With r²SCAN, we obtain for the (11-20) surface plane of Hf₂ZrTiN₄ (hafnium zirconium titanium nitride) (P3m1) (d_slab = 6.2 Å) a density of electronic states g(E) within roughly 0.2 eV on either side of the Fermi level of 0.513 states/eV per atom. With r2SCAN+SOC, we obtain for the (010) surface plane of YHf₅N₆ (yttrium hafnium nitride) (C2/m) (d_slab = 14.5 Å) (remark: doubtful) a density of electronic states g(E) within roughly 0.2 eV on either side of the Fermi level of 0.354 states/eV per atom. With GGA-PBEsol, we obtain for N3 P1 Si4 (C2/m) a median energy of optical transitions of 4.192 eV and a mixing energy relative to SiN and SiP in the Pnnm structure of 248.7 meV atom⁻¹. Calculations on the V-W compound V₃W₅ (Im-3m) with r2SCAN+SOC yield a density of electronic states g(E) within roughly 0.4 eV on either side of the Fermi level of 0.626 states/eV per atom. With r²SCAN, we obtain for the (001) surface plane of Au-Ag-Zn compound Au₂Ag₃Zn₆ (C2/m) (d_slab = 10.0 Å) a ⟨d_NN⟩ of 2.607 Å, a film thickness (nucleus to nucleus) of 8.053 Å and a minimum interatomic distance of 2.502 Å. Calculations on a neutral O vacancy (4-fold site) in MgZn2WO6 (R3) (40-atom cell, from the pure elements) with r2SCAN+D3(BJ)-ATM yield a formation energy of 5.06 eV. With HSE, we obtain for antimony at the silicon position in O3 Si1 Sr1 (Pna2₁) (1/8 substitution) a substitution energy E_sub of 6.84 eV. Calculations on nickel at the palladium position in Sr-Mg-Pd-Ag compound SrMgPdAg (R3m) (1/8 substitution) with HSE yield a density of electronic states g(E) within roughly 0.4 eV on either side of the Fermi level of 0.340 states/eV per atom. Calculations on a neutral Nb vacancy (site 2 of 2) in ZrNb5N6 (R32) (48-atom cell, from the pure elements) with r2SCAN+D3(BJ)-ATM+SOC (remark: doubtful: it includes the strain energy of another functional's geometry) yield a formation energy of 2.02 eV. With r2SCAN+SOC, we obtain for Nb₅Te₄ (niobium telluride) (I4/m) a density of electronic states g(E) within roughly 0.2 eV on either side of the Fermi level of 0.576 states/eV per atom. With rVV10, we obtain for a neutral missing carbon atom in HgC₄N₂H₄Br₂ (C2/m) (periodic cell with 26 atoms) (remark: doubtful: the cell's symmetry or starting geometry may have kept it from a lower structure) a net magnetic moment of the simulation cell (spin only) of 2 μ_B. With PET-MAD-S 1.6 (machine-learned potential), we obtain for the Ca-Mg-Ag compound Ca₃MgAg₂ (P4/mmm) (remark: without LO-TO splitting) a highest optical phonon frequency at Γ of 207 cm-1. Calculations on the (010) surface of Nb5V (C2/m) (13.6 Å film) with optB88-vdW yield a density of electronic states g(E) within roughly 0.2 eV on either side of the Fermi level of 1.364 states/eV per atom. Calculations on the (001) surface plane of LaCrF₆ (lanthanum chromium fluoride) (Fm-3m) (d_slab = 8.4 Å) with PBEsol+U yield a surface energy per unit area of 0.55 J m-2. With PBEsol+DMFT, we obtain for Co₁₁Pb₃Si₂ (cobalt lead silicide) (P4/mmm) a calculated band gap of 0.00 eV. Calculations on a (110)-oriented slab of Rh-Pt-Ni-Al compound RhPt₂Ni₂Al₅ (roughly 8 angstroms thick, using the ordered phase's crystallographic axes, outermost platinum atoms replaced by silver) with r²SCAN yield a work function of 4.79 eV.